DFT results

Crystal; Space group; Theory; Remark; Result
strontium iridium boride SrIr₁₂B₆; #166; r2SCAN; -; Fermi-level density of states 0.68 per eV per atom
ScIrPdGa; F-43m; r2SCAN; -; "reflectivity at 450 nm 39 %; reflectivity at 550 nm 42 %; reflectivity at 633 nm 43 %; reflectivity at 650 nm 45 %"
Ca4UN4; C2/m; r2SCAN; -; electron band mass 2.60 m0
ruthenium osmium phosphide RuOsP₄; #10; r2SCAN; -; "P–P nearest-neighbor distance 2.24 angstrom; shortest Ru–P bond length 2.35 angstrom; shortest Os–P bond length 2.36 angstrom"
Y4Rh3Si; Pmm2; r2SCAN; -; "small-sphere absorption in water over the 400–700 nm range 16 μm²/μm³; small-sphere absorption in water over the 700–1350 nm range 4.3 μm²/μm³"
niobium vanadium silicide Nb₂V₃Si; #194; r2SCAN; -; "absolute value of the nuclear quadrupole coupling constant of vanadium 1.13 MHz; maximum vanadium nuclear quadrupole resonance (NQR) frequency 0.239 MHz; electric field gradient (EFG) V_zz at silicon nuclei -2.42 ×10²¹ V/m²; EFG asymmetry (Si) 0.00"
Hf3Ti3CoAs2; P-62m; r2SCAN; -; V/N 16.9 Å^3/atom
NaNi(NO3)2; R-3; r2SCAN+U; -; V/N 10.5 Å^3/atom
intermetallic U₂Pt₂In; #127; r2SCAN; -; "maximum spin moment within an atomic sphere 2.17 μ_B; stabilization energy of the best altermagnetic state over the best competing magnetic state -17 meV per magnetic atom"
intermetallic MgHf₃Ir₄; #166; r2SCAN; elastically unstable; density 16.3 g cm⁻³
intermetallic La₃Mg₃Ga₈; #71; r2SCAN; -; "average Bader charge of La 1.31 e; average Bader charge of Mg 1.13 e; average Bader charge of Ga -0.92 e"
C₄H₁₄Cl₄N₂Pd; #14; r2SCAN; -; r2SCAN band gap without spin-orbit coupling 1.62 eV
Sr2Rh2P; C2/c; r2SCAN; -; "elastic stiffness C44 28.2 GPa; elastic stiffness C55 43.0 GPa; elastic stiffness C66 22.4 GPa; elastic stiffness C15 -9.3 GPa; elastic stiffness C25 8.7 GPa; elastic stiffness C35 -17.8 GPa"
ScPuS3; Pnma; r2SCAN shifted to the HSE06 gap; -; "refractive index along the a axis at 589 nm 2.87; n (E ∥ b, λ = 589 nm) 2.85; refractive index along the c axis at 589 nm 2.86"
intermetallic MoNi₄Pt₃; #71; r2SCAN; -; "average Bader charge of Mo 1.14 e; average Bader charge of Ni 0.20 e; average Bader charge of Pt -0.65 e"
K2NdPmTe4; P2/m; r2SCAN+rVV10; -; "K 3p PDOS per atom integrated over occupied states 6.0; K 3p-band center vs. VBM (occupied states) -13.64 eV; Nd 5d PDOS per atom integrated over occupied states 1.9; Pm 5d PDOS per atom integrated over occupied states 1.9; Te 5s PDOS per atom integrated over occupied states 1.7; Te 5s-band center vs. VBM (occupied states) -9.98 eV"
Li₃WP₂O₈; #12; r2SCAN+U; -; "energy above the ground-state hull 31 meV/atom; density 4.63 g cm⁻³"
C₆H₁₀O₂S; #62; r2SCAN+rVV10; -; formation energy per atom -0.23 eV atom⁻¹
intermetallic TiCoPtGa; #216; r2SCAN; -; "small-sphere absorption in water over the 400–700 nm range 7.4 μm²/μm³; small-sphere absorption in water over the 700–1350 nm range 2.6 μm²/μm³"
lithium americium oxide Li₅AmO₅; #12; r2SCAN; -; formation energy per atom -2.25 eV atom⁻¹
palladium chromium selenide Pd₂CrSe₂; #72; r2SCAN; -; calculated electronic band gap 0.00 eV
intermetallic NiIr₃; #123; r2SCAN; -; net magnetization 0.10 Bohr magnetons per atom
YCoAl2; Cmmm; r2SCAN; -; "electric field gradient (EFG) V_zz at yttrium nuclei 3.59 ×10²¹ V/m²; EFG asymmetry (Y) 0.07; electric field gradient (EFG) V_zz at cobalt nuclei -5.18 ×10²¹ V/m²; EFG asymmetry (Co) 0.12; absolute value of the nuclear quadrupole coupling constant of cobalt 52.6 MHz; maximum cobalt nuclear quadrupole resonance (NQR) frequency 11.3 MHz"
sodium iron hydride Na₃FeH₇; #136; r2SCAN; -; "Fe 3d PDOS per atom integrated over occupied states 7.1; Fe 3d-band center vs. VBM (occupied states) -1.28 eV; H 1s PDOS per atom integrated over occupied states 1.3; H 1s-band center vs. VBM (occupied states) -3.42 eV"